Simulation summary

At the DFT-LDA level, K2TaNbO6 (P4/mmm) shows a computed energy gap of 1.61 eV. When KTa0.5Nb0.5O3 (alloy) is measured, the band gap is 3.6 eV.
According to HSE, ordered InSe₀.₅S₀.₅ (Pmn2₁) has a computed energy gap of 1.84 eV.
At the optB88-vdW level, Hf₂SnPbO₆ (P4/mmm) shows a computed energy gap of 2.16 eV.
At the r²SCAN level, Nb₂TaCN₂ (Imm2) shows a computed energy gap of 0.00 eV.
According to HSE06@PBE, Ta₂SrBa₃O₉ (P3̄m1) (+1% biaxial strain in the (11-20) plane) has a computed energy gap of 5.19 eV.
At the PBE0 level, ordered Cs₀.₅Rb₀.₅Cl (P3̄m1) (+3% biaxial strain in the (0001) plane, other dimensions held) shows a computed energy gap of 6.84 eV.
According to PBEsol0, Sc₂LuLaO₆ (P3̄m1) has a computed energy gap of 5.58 eV.
At the rSCAN level, GaNi₃ (Pm3̄m) shows a computed energy gap of 0.00 eV. In the lab, GaNi3 (Pm-3m) shows a band gap of 0 eV (Cu3Au type, a metal, no gap).
According to GGA-PBE, ordered W₀.₅Mo₀.₅O₃ (Pmm2) has a computed energy gap of 0.22 eV.
At the r²SCAN level, Fe4CoPtNi4 (Pm) (+4.5% biaxial strain in the (001) plane) shows a computed energy gap of 0.00 eV.
According to r2SCANh, ScAlN2 (P4/mmm) has a computed energy gap of 1.84 eV.
At the PBEsol0 level, GeTiO₄ (P3̄m1) (+2.25% uniaxial strain along [11-20]) shows a computed energy gap of 5.40 eV.